First-principles data

Within DD-PBE0 on HSE06 geometries, a complex of a carbon-for-nitrogen substitution and a carbon-for-nitrogen substitution in 2H-AlN (+1 charge state, S = 1/2, symmetry close to Cs) (remark: this charge is never the stable one) is found to have a total spin population on the Al atoms of 0.22 electrons, a total spin population on the C atoms of 0.64 electrons and a total spin population on the N atoms of 0.14 electrons.